{"formula": "LiMnPO4F", "sg": "P-1, #2", "xc": "r2SCAN+U", "density ρ [g/cm^3]": 3.39, "ΔE vs. competing phases [meV atom⁻¹]": 6}
{"formula": "Bi2Sn4Se7", "sg": "C2/m", "xc": "HSE06 with spin-orbit coupling", "SOC-induced band gap narrowing (HSE06) [eV]": 0.00}
{"formula": "Ba2InNbO6", "sg": "Fm-3m", "xc": "DD-RSH-CAM with spin-orbit coupling", "computed band gap [eV]": 6.27}
{"formula": "YFeGa", "sg": "Imma", "xc": "r2SCAN", "shear modulus [GPa]": 52, "Young's modulus (Y) [GPa]": 128}
{"formula": "ordered AgGaTe1.5Se0.5", "sg": "C2, #5", "xc": "a fit to the RPA's screening (on r2SCAN's bands)", "range-separation parameter of the model dielectric function [Å⁻¹]": 1.17}
{"formula": "Zr48Si15As", "sg": "P1, #1", "xc": "r2SCAN", "shear modulus [GPa]": 60, "Young's modulus (Y) [GPa]": 153}
{"formula": "hexagonal praseodymium hydroxide", "xc": "r2SCAN", "formation enthalpy [eV atom⁻¹]": -2.06, "experimental value": "formation enthalpy = -1441 kJ/mol (hexagonal)"}
{"formula": "Zn2SrAs2", "sg": "P-3m1, #164", "xc": "r2SCAN+rVV10", "cell volume per atom [Å³ per atom]": 22.1}
{"formula": "ScAgSe2", "sg": "P3m1, #156", "xc": "r2SCAN+rVV10", "cell volume per atom [Å³ per atom]": 23.5}
{"formula": "silver zinc tin sulfide", "sg": "I-42m, #121", "case": "neutral S vacancy (VS)", "xc": "r2SCAN", "ΔM_tot per vacancy [Bohr magnetons]": 0.00}
{"formula": "Sn2Zn2As3N", "sg": "C2, #5", "xc": "r2SCAN+rVV10", "density ρ [g/cm^3]": 5.88, "ΔE vs. competing phases [meV atom⁻¹]": 87, "cohesive energy [eV atom⁻¹]": 3.17, "N(E_F) [per eV per atom]": 0.00}
{"formula": "tristrontium aluminate", "sg": "I4/mmm, #139", "xc": "r2SCAN", "hole polaron level depth (ε_pol − E_VBM) [eV]": 1.00, "self-trapping energy for holes [eV]": 0.24}